Relaxed structures from a DFT study of Cr on Si's site at the Si core of the Frank partial of vacancy type in SiC (P63mc)

They can include metastable forms and reference structures, such as a clean host or a free molecule. Learned potentials proposed many of the starting structures, and made any amorphous part.

The defect in the dipole's cell (C360CrSi359, charge +2, net moment 2 μB), relaxed in r2SCAN:
720
Lattice="15.9459 -19.0004 0.0069 16.0182 19.0004 0.1043 0 0 12.3107" pbc="T T T"
C 15.934 -9.074 0.032
Si 19.471 -8.431 0.05
C 21.253 -8.986 0.054
Si 24.794 -8.024 0.068
C 14.192 -6.49 0.051
C 19.478 -6.542 0.073
C 24.793 -6.142 0.07
Si 15.977 -5.932 0.069
Si 21.231 -5.859 0.074
C 16.023 -4.06 0.105
C 21.247 -3.99 0.094
C 10.705 -3.709 0.071
Si 17.785 -3.44 0.11
Si 12.545 -3.34 0.105
C 17.859 -1.565 0.147
Si 21.29 -0.918 0.123
C 8.99 2.876 0.117
Si 21.249 3.974 0.138
C 10.689 5.616 0.115
Si 7.117 5.757 0.065
C 21.279 5.834 0.107
C 16.009 5.934 0.122
Si 12.459 6.387 0.118
Si 17.77 6.573 0.113
C 7.128 7.663 0.065
C 12.466 8.266 0.096
C 17.768 8.464 0.09
Si 10.658 8.696 0.087
Si 15.992 9.083 0.09
C 10.659 10.582 0.068
C 12.684 -1.512 0.188
Si 10.981 -0.869 0.247
Si 16.121 -0.934 0.159
C 16.118 0.931 0.19
Si 14.385 1.555 0.206
Si 19.502 1.554 0.204
C 14.291 3.414 0.161
C 19.488 3.42 0.151
Si 10.737 3.762 0.153
Si 16.03 4.062 0.151
C 11.042 0.919 0.293
C 21.226 0.905 0.263
Si 9.234 1.05 0.397
Si 6.333 0.247 1.221
C 4.494 -0.355 1.349
C 7.996 -3.327 1.401
C 2.631 -2.901 1.444
Si 4.457 -2.31 1.418
Si 0.799 0.329 1.427
C 25.381 0.413 1.374
C 16.791 -16.749 1.47
C 18.621 -14.196 1.52
C 13.239 -14.038 1.501
Si 15.037 -13.485 1.514
Si 20.407 -13.511 1.547
C 15.043 -11.569 1.543
C 9.729 -11.113 1.518
Si 13.284 -10.828 1.537
C 7.944 -8.396 1.5
Si 11.512 -8.154 1.539
C 6.163 -5.68 1.476
Si 7.968 -5.236 1.46
Cr 23.942 -0.894 1.545
C 30.909 -0.301 1.539
Si 27.264 0.525 1.483
C 6.35 2.291 1.475
Si 2.667 2.884 1.469
C 20.403 -11.582 1.574
Si 18.607 -10.992 1.562
C 18.597 -9.093 1.581
C 13.264 -8.935 1.556
C 23.923 -8.733 1.602
Si 16.827 -8.457 1.578
Si 22.119 -8.292 1.597
C 16.84 -6.567 1.604
C 22.12 -6.414 1.612
C 11.516 -6.269 1.558
Si 18.604 -5.938 1.615
Si 13.336 -5.836 1.592
Si 23.864 -5.675 1.606
C 18.638 -4.064 1.643
C 13.392 -3.984 1.639
C 23.845 -3.808 1.607
Si 15.176 -3.42 1.65
Si 20.385 -3.407 1.645
Si 9.811 -3.021 1.613
Si 25.492 -2.907 1.605
C 29.116 -2.921 1.569
C 27.391 2.517 1.565
Si 29.208 3.031 1.577
Si 8.035 3.321 1.629
Si 23.883 3.768 1.573
C 8.03 5.227 1.617
C 23.933 5.617 1.592
Si 25.753 5.988 1.6
Si 9.778 6.11 1.646
Si 20.416 6.5 1.641
C 9.796 7.994 1.628
Si 7.981 8.385 1.606
C 15.121 8.429 1.633
C 20.418 8.382 1.62
Si 23.994 8.713 1.608
Si 13.328 8.953 1.631
Si 18.656 9.075 1.624
C 13.317 10.855 1.608
C 18.642 10.974 1.606
Si 11.51 11.315 1.603
Si 22.201 11.407 1.602
Si 16.859 11.635 1.604
C 11.493 13.241 1.592
C 16.843 13.558 1.584
Si 13.224 14.101 1.583
Si 18.64 14.172 1.576
Si 14.983 16.76 1.556
C 15.268 -1.554 1.697
C 20.472 -1.545 1.683
Si 13.545 -0.914 1.725
Si 18.71 -0.939 1.692
C 18.686 0.926 1.746
Si 16.949 1.564 1.73
C 11.678 3.327 1.704
C 22.104 3.309 1.679
C 16.893 3.44 1.693
Si 13.411 3.999 1.695
Si 18.638 4.057 1.687
C 13.371 5.849 1.662
C 18.64 5.93 1.656
Si 15.126 6.543 1.657
C 9.932 -1.181 1.817
C 13.564 0.928 1.755
Si 11.83 1.515 1.807
Si 22.109 1.462 1.817
C 8.761 -0.102 2.064
C 7.302 -0.571 2.578
Si 7.177 -2.526 2.895
Si 3.564 0.311 2.921
Si 24.625 1.202 2.89
C 14.055 -16.689 3.008
Si 15.884 -16.092 3.015
C 15.919 -14.17 3.048
Si 12.383 -13.307 3.045
Si 8.846 -7.859 3.039
C 8.831 -5.957 3.017
Si 5.312 -4.955 3.007
C 5.345 -3.005 2.966
C 1.726 -0.322 2.957
C 3.59 2.241 3
Si 5.401 2.918 3.025
Si 17.716 -13.551 3.062
C 17.719 -11.634 3.093
C 12.379 -11.394 3.071
Si 15.942 -10.968 3.088
Si 21.264 -10.877 3.121
Si 10.635 -10.578 3.06
C 15.934 -9.074 3.109
C 21.252 -8.987 3.129
C 10.598 -8.686 3.071
Si 14.176 -8.369 3.101
Si 19.47 -8.432 3.127
Si 24.795 -8.026 3.139
C 14.192 -6.49 3.128
C 24.795 -6.144 3.136
Si 15.977 -5.932 3.147
Si 10.658 -5.579 3.096
Si 26.513 -5.246 3.132
C 10.705 -3.709 3.148
C 26.482 -3.279 3.126
Si 28.179 -2.311 3.105
C 28.101 -0.264 3.054
Si 29.989 0.362 3.08
C 24.687 3.037 3.09
Si 26.56 3.304 3.112
C 5.386 4.877 3.078
C 26.595 5.225 3.138
Si 7.117 5.757 3.143
Si 23.077 6.315 3.138
C 7.128 7.663 3.142
C 23.078 8.19 3.145
C 10.66 10.581 3.143
C 21.304 10.84 3.143
C 15.974 10.986 3.147
Si 14.176 11.561 3.143
Si 19.539 11.582 3.141
C 14.149 13.503 3.124
C 19.529 13.504 3.12
Si 15.933 14.191 3.119
C 15.909 16.121 3.098
Si 17.732 16.752 3.085
C 19.477 -6.545 3.15
Si 21.228 -5.863 3.158
C 16.023 -4.06 3.183
C 21.243 -3.999 3.178
Si 17.785 -3.44 3.189
Si 12.545 -3.34 3.183
Si 22.973 -3.31 3.169
C 17.86 -1.566 3.228
C 23.082 -1.448 3.21
Si 16.122 -0.935 3.238
C 8.99 2.876 3.195
C 14.292 3.414 3.239
C 19.494 3.418 3.228
Si 10.737 3.761 3.23
Si 21.255 3.969 3.221
Si 16.031 4.061 3.229
C 10.689 5.616 3.193
C 21.281 5.831 3.177
C 16.009 5.934 3.199
Si 12.459 6.387 3.196
Si 17.771 6.572 3.191
C 12.466 8.265 3.174
C 17.768 8.463 3.167
Si 10.659 8.695 3.164
Si 21.323 8.948 3.154
Si 15.992 9.083 3.168
C 12.684 -1.512 3.265
Si 10.981 -0.869 3.325
Si 21.314 -0.921 3.251
C 16.119 0.93 3.269
Si 14.387 1.555 3.284
Si 19.535 1.554 3.289
C 11.042 0.919 3.37
C 21.289 0.91 3.364
Si 9.234 1.05 3.474
Si 6.333 0.247 4.299
C 4.493 -0.356 4.427
C 16.791 -16.75 4.549
Si 7.968 -5.237 4.537
C 7.996 -3.327 4.479
C 2.631 -2.901 4.522
Si 4.457 -2.31 4.495
Si 0.799 0.328 4.506
C 25.312 0.43 4.474
Si 2.667 2.884 4.548
C 18.621 -14.196 4.597
C 13.236 -14.041 4.579
Si 15.035 -13.487 4.591
Si 20.407 -13.511 4.624
C 15.042 -11.57 4.62
C 9.73 -11.109 4.596
Si 18.607 -10.993 4.64
Si 13.285 -10.827 4.614
C 13.264 -8.934 4.632
C 7.944 -8.395 4.578
Si 11.512 -8.154 4.616
C 11.516 -6.269 4.635
C 6.163 -5.68 4.553
C 29.115 -2.926 4.647
Si 24.224 -1.106 4.649
C 30.909 -0.303 4.621
Si 27.231 0.522 4.58
C 6.35 2.29 4.553
C 27.377 2.512 4.645
Si 14.981 16.758 4.635
C 20.403 -11.583 4.651
C 18.597 -9.094 4.659
C 23.925 -8.735 4.678
Si 16.827 -8.457 4.655
Si 22.116 -8.301 4.675
C 16.839 -6.568 4.682
C 22.116 -6.433 4.69
Si 18.604 -5.939 4.693
Si 13.336 -5.836 4.67
Si 23.862 -5.711 4.687
C 18.636 -4.065 4.722
C 13.391 -3.984 4.717
C 23.846 -3.895 4.687
Si 15.176 -3.42 4.728
Si 20.382 -3.408 4.726
Si 9.811 -3.022 4.691
Si 25.491 -2.972 4.685
Si 29.2 3.027 4.656
Si 8.035 3.321 4.707
Si 23.877 3.782 4.661
C 8.03 5.226 4.694
C 23.936 5.628 4.664
C 13.371 5.848 4.739
C 18.642 5.929 4.732
Si 25.755 5.993 4.682
Si 9.778 6.109 4.723
Si 15.126 6.543 4.734
Si 20.418 6.499 4.717
C 9.798 7.992 4.705
Si 7.983 8.384 4.683
C 15.122 8.429 4.711
C 20.419 8.382 4.696
Si 23.995 8.714 4.685
Si 13.329 8.952 4.709
Si 18.657 9.074 4.701
C 13.317 10.853 4.685
C 18.642 10.974 4.683
Si 11.509 11.312 4.678
Si 22.201 11.407 4.679
Si 16.859 11.634 4.682
C 11.492 13.238 4.663
C 16.843 13.557 4.661
Si 13.222 14.098 4.659
Si 18.64 14.171 4.654
C 15.268 -1.554 4.775
C 20.459 -1.547 4.775
Si 13.545 -0.914 4.802
Si 18.709 -0.938 4.775
C 13.564 0.928 4.832
C 18.697 0.927 4.82
Si 16.956 1.565 4.804
C 11.678 3.327 4.781
C 22.095 3.345 4.766
C 16.895 3.44 4.77
Si 13.412 3.998 4.772
Si 18.642 4.055 4.765
C 9.931 -1.181 4.894
Si 11.83 1.515 4.884
Si 22.18 1.503 4.951
C 8.761 -0.102 5.142
C 7.301 -0.571 5.656
Si 24.496 1.268 5.93
C 5.345 -3.005 6.044
Si 7.177 -2.527 5.973
C 1.726 -0.323 6.035
Si 3.564 0.311 5.999
C 14.049 -16.692 6.085
Si 15.88 -16.094 6.093
C 15.917 -14.171 6.125
Si 17.715 -13.552 6.14
Si 12.386 -13.3 6.123
C 12.384 -11.388 6.149
Si 10.637 -10.575 6.138
C 10.599 -8.684 6.148
Si 8.846 -7.859 6.117
C 8.831 -5.957 6.094
Si 5.311 -4.955 6.085
C 28.083 -0.272 6.132
C 3.59 2.241 6.077
Si 5.401 2.917 6.102
C 17.718 -11.635 6.171
Si 15.942 -10.969 6.165
Si 21.264 -10.88 6.199
C 15.934 -9.074 6.187
C 21.252 -8.992 6.208
Si 14.176 -8.369 6.179
Si 19.471 -8.433 6.205
Si 24.799 -8.035 6.221
C 14.191 -6.49 6.206
C 19.478 -6.545 6.228
C 24.802 -6.165 6.221
Si 15.977 -5.932 6.224
Si 21.231 -5.865 6.232
Si 10.658 -5.579 6.174
Si 26.521 -5.259 6.217
C 10.704 -3.71 6.226
Si 22.985 -3.318 6.222
C 26.495 -3.328 6.212
Si 28.168 -2.329 6.184
C 23.146 -1.42 6.204
Si 29.979 0.358 6.159
C 24.706 3.085 6.176
Si 26.553 3.322 6.193
C 5.386 4.876 6.156
C 26.605 5.241 6.215
Si 7.118 5.756 6.22
Si 23.077 6.32 6.216
C 7.129 7.662 6.219
C 23.078 8.194 6.222
C 17.769 8.463 6.245
Si 10.662 8.692 6.242
Si 21.322 8.948 6.232
Si 15.993 9.082 6.245
C 10.665 10.574 6.221
C 21.303 10.84 6.22
C 15.975 10.985 6.224
Si 14.176 11.559 6.221
Si 19.538 11.582 6.218
C 14.148 13.5 6.202
C 19.528 13.504 6.197
Si 15.931 14.19 6.197
C 15.908 16.119 6.176
Si 17.731 16.751 6.163
C 16.022 -4.061 6.261
C 21.248 -3.998 6.252
Si 17.784 -3.44 6.266
Si 12.544 -3.34 6.26
C 17.856 -1.566 6.307
C 12.682 -1.512 6.342
Si 16.12 -0.935 6.316
Si 21.345 -0.917 6.308
C 16.122 0.931 6.343
C 8.99 2.876 6.272
C 14.292 3.414 6.316
C 19.492 3.419 6.308
Si 10.737 3.761 6.308
Si 21.249 3.984 6.3
Si 16.032 4.061 6.306
C 10.69 5.615 6.27
C 21.278 5.843 6.259
C 16.01 5.933 6.276
Si 12.46 6.385 6.273
Si 17.772 6.572 6.268
C 12.469 8.262 6.252
Si 10.98 -0.869 6.402
C 11.041 0.919 6.447
C 21.276 0.912 6.447
Si 14.388 1.555 6.36
Si 19.538 1.551 6.371
Si 9.234 1.05 6.552
Si 6.333 0.247 7.376
C 4.494 -0.356 7.505
C 25.267 0.454 7.515
C 16.789 -16.751 7.626
C 6.163 -5.68 7.631
Si 7.968 -5.237 7.615
C 7.996 -3.327 7.557
C 2.631 -2.902 7.6
Si 4.457 -2.31 7.573
Si 0.796 0.327 7.583
Si 27.199 0.531 7.643
C 6.35 2.29 7.631
Si 2.666 2.883 7.625
C 18.62 -14.197 7.675
C 13.237 -14.04 7.657
Si 15.035 -13.487 7.669
Si 20.406 -13.512 7.702
C 15.043 -11.57 7.698
C 20.403 -11.584 7.729
C 9.732 -11.105 7.674
Si 18.607 -10.994 7.717
Si 13.286 -10.825 7.692
C 18.597 -9.094 7.737
C 13.264 -8.933 7.71
Si 16.827 -8.458 7.733
C 7.943 -8.394 7.656
Si 11.512 -8.153 7.694
C 11.516 -6.269 7.713
Si 13.335 -5.836 7.747
C 29.114 -2.93 7.726
Si 24.225 -1.102 7.699
C 30.904 -0.305 7.698
C 27.372 2.517 7.721
Si 29.195 3.027 7.733
Si 23.881 3.796 7.735
C 23.936 5.639 7.744
C 11.497 13.223 7.748
C 16.842 13.557 7.739
Si 13.221 14.094 7.739
Si 18.639 14.171 7.732
Si 14.979 16.757 7.713
C 23.925 -8.74 7.758
Si 22.117 -8.302 7.752
C 16.84 -6.568 7.76
C 22.116 -6.434 7.767
Si 18.604 -5.938 7.77
Si 23.863 -5.709 7.759
C 18.638 -4.064 7.798
C 13.391 -3.984 7.794
C 23.843 -3.889 7.758
Si 15.174 -3.42 7.805
Si 20.386 -3.407 7.797
Si 9.811 -3.022 7.769
Si 25.495 -2.972 7.752
C 20.476 -1.546 7.835
Si 18.717 -0.938 7.845
Si 8.035 3.321 7.785
C 16.894 3.44 7.848
C 22.095 3.353 7.842
Si 13.411 3.998 7.85
Si 18.64 4.056 7.842
C 8.03 5.226 7.772
C 13.372 5.848 7.817
C 18.641 5.93 7.811
Si 25.757 5.999 7.758
Si 9.779 6.109 7.801
Si 15.127 6.542 7.812
Si 20.416 6.504 7.796
C 9.799 7.992 7.784
Si 7.983 8.382 7.761
C 15.124 8.427 7.789
C 20.419 8.385 7.776
Si 23.995 8.715 7.764
Si 13.331 8.949 7.786
Si 18.656 9.076 7.779
C 13.32 10.849 7.764
C 18.642 10.974 7.761
Si 11.512 11.307 7.759
Si 22.201 11.407 7.757
Si 16.859 11.634 7.759
C 15.264 -1.554 7.851
Si 13.543 -0.914 7.879
C 13.563 0.928 7.908
C 18.691 0.926 7.898
Si 16.953 1.564 7.882
C 11.678 3.327 7.859
C 9.931 -1.181 7.972
Si 11.83 1.515 7.961
Si 22.166 1.509 8.027
C 8.761 -0.102 8.22
C 7.302 -0.571 8.734
Si 24.483 1.275 8.991
C 5.345 -3.005 9.122
Si 7.177 -2.526 9.05
C 1.726 -0.323 9.111
Si 3.564 0.311 9.075
C 14.048 -16.691 9.162
Si 15.879 -16.094 9.17
C 15.917 -14.171 9.203
Si 17.715 -13.552 9.218
Si 12.386 -13.3 9.2
C 17.718 -11.634 9.249
C 12.384 -11.387 9.226
Si 15.942 -10.969 9.243
Si 10.638 -10.575 9.216
C 10.599 -8.683 9.227
Si 8.846 -7.859 9.195
C 8.831 -5.957 9.172
Si 5.311 -4.955 9.162
C 28.068 -0.269 9.202
Si 29.973 0.359 9.232
C 3.59 2.241 9.155
Si 5.401 2.917 9.18
C 5.386 4.876 9.234
Si 17.732 16.751 9.241
Si 21.264 -10.879 9.277
C 15.934 -9.074 9.265
C 21.252 -8.991 9.286
Si 14.176 -8.369 9.257
Si 19.471 -8.433 9.282
Si 24.798 -8.033 9.298
C 14.191 -6.49 9.284
C 19.478 -6.545 9.305
C 24.799 -6.16 9.299
Si 15.977 -5.932 9.302
Si 21.231 -5.865 9.307
Si 10.658 -5.579 9.252
Si 26.52 -5.258 9.292
C 16.022 -4.061 9.338
C 21.247 -3.998 9.327
C 10.705 -3.71 9.304
Si 17.784 -3.44 9.341
Si 12.545 -3.34 9.338
Si 22.983 -3.315 9.29
C 26.494 -3.327 9.287
Si 28.165 -2.326 9.259
C 23.141 -1.418 9.253
C 8.99 2.876 9.35
C 24.703 3.087 9.253
Si 26.551 3.322 9.269
C 26.605 5.241 9.292
C 10.69 5.615 9.349
Si 7.118 5.756 9.299
C 21.278 5.843 9.338
Si 23.077 6.32 9.296
Si 17.771 6.573 9.346
C 7.129 7.662 9.298
C 23.078 8.194 9.302
C 12.469 8.263 9.329
C 17.769 8.464 9.323
Si 10.662 8.693 9.32
Si 21.322 8.949 9.311
Si 15.992 9.082 9.323
C 10.664 10.576 9.301
C 21.303 10.84 9.299
C 15.974 10.985 9.303
Si 14.176 11.559 9.299
Si 19.538 11.582 9.296
C 14.147 13.5 9.282
C 19.528 13.504 9.275
Si 15.931 14.189 9.275
C 15.908 16.119 9.253
C 17.855 -1.567 9.375
C 12.683 -1.512 9.421
Si 16.119 -0.935 9.39
Si 21.341 -0.917 9.374
C 16.115 0.931 9.419
Si 14.384 1.555 9.437
Si 19.528 1.551 9.446
C 14.291 3.414 9.394
C 19.492 3.419 9.386
Si 10.738 3.761 9.385
Si 21.249 3.985 9.374
Si 16.03 4.062 9.383
C 16.01 5.934 9.355
Si 12.46 6.385 9.351
Si 10.981 -0.869 9.48
C 11.042 0.919 9.525
C 21.266 0.91 9.523
Si 9.234 1.05 9.63
Si 6.333 0.247 10.454
C 7.996 -3.327 10.635
C 4.494 -0.356 10.582
C 25.264 0.456 10.582
C 16.79 -16.75 10.702
C 13.236 -14.04 10.734
Si 15.035 -13.487 10.746
C 7.944 -8.395 10.734
C 6.163 -5.68 10.709
Si 7.968 -5.237 10.693
C 2.631 -2.901 10.677
Si 4.457 -2.31 10.651
Si 24.228 -1.094 10.739
Si 0.798 0.328 10.658
Si 27.202 0.534 10.717
C 6.351 2.29 10.708
Si 2.667 2.884 10.702
C 18.621 -14.196 10.753
Si 20.407 -13.511 10.78
C 15.042 -11.57 10.776
C 20.403 -11.582 10.808
C 9.731 -11.108 10.751
Si 18.607 -10.993 10.795
Si 13.286 -10.825 10.77
C 18.597 -9.093 10.815
C 13.264 -8.933 10.789
C 23.924 -8.734 10.838
Si 16.827 -8.457 10.811
Si 22.116 -8.299 10.83
Si 11.512 -8.153 10.773
C 16.839 -6.568 10.837
C 22.115 -6.43 10.845
C 11.516 -6.269 10.791
Si 18.603 -5.939 10.847
Si 13.336 -5.836 10.825
Si 23.86 -5.704 10.834
C 23.843 -3.882 10.832
Si 9.811 -3.021 10.847
Si 25.49 -2.966 10.819
C 29.113 -2.925 10.803
C 30.909 -0.303 10.77
C 27.373 2.515 10.798
Si 29.197 3.027 10.809
Si 23.884 3.784 10.814
C 23.937 5.63 10.826
Si 25.757 5.995 10.835
Si 7.982 8.385 10.84
Si 23.995 8.714 10.842
C 13.316 10.854 10.842
C 18.642 10.974 10.839
Si 11.508 11.314 10.84
Si 22.201 11.407 10.835
Si 16.859 11.634 10.837
C 11.49 13.241 10.834
C 16.843 13.557 10.817
Si 13.222 14.099 10.818
Si 18.64 14.171 10.809
Si 14.98 16.759 10.789
C 18.636 -4.066 10.874
C 13.392 -3.984 10.872
Si 15.176 -3.42 10.882
Si 20.381 -3.41 10.869
C 15.268 -1.554 10.929
C 20.454 -1.551 10.895
Si 18.701 -0.938 10.915
Si 8.036 3.321 10.862
C 11.678 3.327 10.937
C 22.096 3.345 10.917
C 16.891 3.441 10.925
Si 13.411 3.998 10.928
Si 18.637 4.058 10.918
C 8.03 5.226 10.85
C 13.371 5.849 10.895
C 18.64 5.93 10.889
Si 9.778 6.11 10.879
Si 15.126 6.543 10.89
Si 20.416 6.501 10.875
C 9.797 7.993 10.862
C 15.122 8.429 10.867
C 20.419 8.383 10.855
Si 13.329 8.952 10.864
Si 18.656 9.075 10.858
C 9.932 -1.181 11.05
Si 13.545 -0.914 10.957
C 13.564 0.928 10.987
C 18.675 0.926 10.969
Si 11.83 1.515 11.039
Si 16.943 1.565 10.956
Si 22.148 1.505 11.095
C 8.761 -0.101 11.297
C 7.302 -0.571 11.811
Si 7.177 -2.526 12.128
Si 24.479 1.242 12.079
C 14.054 -16.689 12.238
Si 15.883 -16.092 12.247
Si 5.312 -4.955 12.24
C 5.345 -3.005 12.2
C 23.085 -1.419 12.247
C 1.726 -0.322 12.189
Si 3.564 0.311 12.153
C 3.591 2.241 12.232
C 15.918 -14.17 12.281
Si 17.715 -13.551 12.295
Si 12.384 -13.302 12.277
C 17.718 -11.634 12.327
C 12.383 -11.39 12.304
Si 15.942 -10.968 12.32
Si 10.636 -10.578 12.294
C 10.599 -8.685 12.305
Si 14.176 -8.369 12.335
Si 8.846 -7.859 12.273
C 8.831 -5.957 12.25
Si 10.658 -5.579 12.329
Si 28.177 -2.306 12.336
C 28.1 -0.265 12.269
Si 29.988 0.363 12.304
Si 5.401 2.918 12.257
C 24.708 3.06 12.338
Si 26.556 3.312 12.348
C 5.386 4.877 12.311
C 15.909 16.121 12.33
Si 17.732 16.751 12.318
Si 21.264 -10.877 12.355
Si 26.51 -5.244 12.379
Si 22.978 -3.3 12.358
C 26.475 -3.267 12.376
C 26.603 5.233 12.369
Si 23.077 6.314 12.374
C 23.078 8.19 12.38
Si 21.322 8.948 12.389
C 21.304 10.84 12.376
C 15.974 10.986 12.38
Si 14.176 11.561 12.377
Si 19.539 11.582 12.374
C 14.149 13.503 12.358
C 19.529 13.504 12.353
Si 15.933 14.191 12.352
